TiVMoCo [F-43m] / LDA (remark: doubtful: it includes the strain energy of another functional's geometry) / formation enthalpy: -0.2 eV/atom
Al2In2Te5S [Cm] / r2SCAN+D3(BJ) / formation enthalpy: -0.5 eV/atom
NiRhLa2B2N2 [P-4m2] / GGA-PBEsol / formation enthalpy: -1.1 eV/atom
In2Au3Pd2Ni2 [Cm] / r²SCAN / formation enthalpy: -0.2 eV/atom
Au2NiSc3 [P-3m1] / GGA-PBEsol / formation enthalpy: -0.7 eV/atom
Cd2Zn2Ca4As3P [Pm] / MACE-MPA-0 (machine-learned potential) / formation enthalpy: -0.7 eV/atom
Te4O4SeS3 [Cm] / MACE-MPA-0+D3(BJ) (machine-learned potential) / formation enthalpy: -0.6 eV/atom
SnCoY [Pnma] / GGA-PBEsol / formation enthalpy: -0.6 eV/atom
BiCaKI6 [P312] / r²SCAN / formation enthalpy: -1.4 eV/atom
RhRuZr4 [P4/mmm] / HSE06 (remark: doubtful: it includes the strain energy of another functional's geometry) / formation enthalpy: -0.6 eV/atom
LiNaPb2Br4Cl2 [P1] / LAK (remark: doubtful: it includes the strain energy of another functional's geometry) / formation enthalpy: -1.6 eV/atom
Sn2Ir2Ba [I4/mmm] / PET-MAD-S 1.6 (machine-learned potential) / formation enthalpy: -0.5 eV/atom